Simulation summary

compound	space group	case	functional	remark	formation energy [eV]
willemite-II Si3N4	-	neutral Si antisite on the N site, N-rich limit, 28-atom supercell	PBEsol	doubtful: it includes the strain energy of another functional's geometry	10.16
TiSiC2	P63mc	neutral native C interstitial, 32-site supercell, all Δμ = 0 relative to the elemental phases	LDA	doubtful: it includes the strain energy of another functional's geometry	1.25
MoSi4C5	P3m1	neutral Mo monovacancy, 40-site supercell, all Δμ = 0 relative to the elemental phases	PBEsol	doubtful: the cell isn't fully relaxed	2.98
Bi3SbTe6	-	neutral Sb-on-Bi antisite (site 1 of 3) in a sheet, 20-atom cell, from the pure elements	PBEsol+D3	doubtful: it includes the strain energy of another functional's geometry	0.29
Sr2PtAgAs2	P-6m2	neutral Pt antisite on the Ag site, 24-site supercell, all Δμ = 0 relative to the elemental phases	PBEsol	-	-0.58
Nb2WCN2	P3m1	neutral Nb monovacancy (next to 3 C and 3 N), 24-site supercell, all Δμ = 0 relative to the elemental phases	PET-MAD-S 1.6 (machine-learned potential)	-	3.62
Ga5BAs6	P3m1	neutral interstitial Li, 48-site supercell, all Δμ = 0 relative to the elemental phases	PBE+D3(BJ)	doubtful: it includes the strain energy of another functional's geometry	-0.41
HfGeSi4N8	I-4	neutral native Si interstitial, 28-site supercell, all Δμ = 0 relative to the elemental phases	PBEsol	-	3.34